DFT results

According to MACE-MPA-0 (machine-learned potential), monoclinic Cr-Ir compound CrIr<sub>2</sub> (C2/m, No. 12) has a θ<sub>D</sub>^el of 443.1 K.

According to PBEsol, YCd (R-3m) has a θ<sub>D</sub>^el of 241.7 K.